Computed values

DFT-HSE06 predicts that the (111) facet of Co₃Ni (space group Pm-3m) (6.0 Å thick film) (remark: doubtful: the cells may be in different spin or electronic states, so their differences needn't come from the stated change) has a net magnetic moment of 1.58 μB per atom.

AM05 predicts that a sheet of TiCl₃ has a net magnetic moment of 0.25 μB per atom.

DFT-r2SCAN predicts that the (110) surface of Co3Pt5 (space group P4/mmm) (5.7 Å film) has a net magnetic moment of 1.07 μB per atom.

DFT-PBEsol predicts that the (110) facet of NbRhCoGa (space group F-43m) (10.7 Å thick film) has a net magnetic moment of 0.15 μB per atom.